- (110)-oriented tetragonal Cu4Rh3 surface [I4/mmm, No. 139], 3.8 Å film: PBEsol E_vac − EF 5.09 eV
- YPt2Ga, (10-10) film, about 11 Å thick (on the ordered crystal's own axes), with Au for the outermost Pt: HSE06 E_vac − EF 3.64 eV
- (010)-oriented orthorhombic Ga surface [Cmcm, No. 63], 8.0 Å film: LDA+SOC E_vac − EF 4.56 eV; vs measured: Ga (Cmce): work function 4.12 eV (photoelectric)
- (110)-oriented cubic NiPdSb surface [F-43m, No. 216], 8.3 Å film: r2SCAN E_vac − EF 4.81 eV
- (001)-oriented cubic AgBaSn surface [P213, No. 198], 14.5 Å film: r2SCAN E_vac − EF 3.28 eV
- BaY4In5 [P4/mmm], (110) surface, 8.0 Å film: PBEsol E_vac − EF 3.57 eV
- Pd3CuGa2 [Ibam], (010) surface, 6.6 Å film: r2SCAN E_vac − EF 4.76 eV
- (110)-oriented Heusler AlNi2Ta surface, 10.5 Å film: HSEsol+SOC E_vac − EF 4.54 eV
- (001)-oriented monoclinic Ag6Au2Mn surface [C2/m, No. 12], 18.1 Å film: EV93 E_vac − EF 3.66 eV
- (110)-oriented monoclinic Fe7Ga3 surface [C2/m, No. 12], 10.5 Å film: BEEF-vdW E_vac − EF 4.43 eV
- (100)-oriented tetragonal B2CRh2Y surface [I4/mmm, No. 139], 7.5 Å film: HISS+SOC E_vac − EF 4.29 eV
- TaW4Mo [P21/m], (010) surface, 8.9 Å film: r2SCAN E_vac − EF 4.76 eV
- Ti2Te [I4/mmm], (101) surface, 13.0 Å film: r2SCAN E_vac − EF 2.70 eV
- Sr2MgZn [Fm-3m], (110) surface, 5.6 Å film: PBEsol E_vac − EF 2.81 eV
- Ru2Rh3Pt4 [C2/m], (100) surface, 21.8 Å film: r2SCAN+SOC E_vac − EF 5.04 eV
- (100)-oriented monoclinic AuNiSn3 surface [P21/c, No. 14], 13.1 Å film: HISS E_vac − EF 4.59 eV
- (100)-oriented monoclinic Ag6Pt5 surface [C2/m, No. 12], 9.1 Å film: PBEsol E_vac − EF 5.36 eV
- RhPt3In [Cmcm], (001) surface, 7.9 Å film: HSE06 E_vac − EF 4.99 eV
- Y3IrO [Cmcm], (100) surface, 7.3 Å film: r2SCAN E_vac − EF 3.11 eV
- Y2ScCu3 [P4/mmm], (101) surface, 15.9 Å film: HSE06 E_vac − EF 3.34 eV
- (101)-oriented tetragonal Fe4MnNi5 surface [P4/m, No. 83], 8.9 Å film: r2SCAN E_vac − EF 4.04 eV
- MnRu2As [Fm-3m], (110) surface, 4.2 Å film: PBEsol+SOC E_vac − EF 4.56 eV
- (100)-oriented tetragonal CaGePd2Si surface [I4mm, No. 107], 6.3 Å film: PBEsol E_vac − EF 3.95 eV
- Ca2Pd2In3, (110) film, about 8 Å thick (on the ordered crystal's own axes): BEEF-vdW E_vac − EF 3.41 eV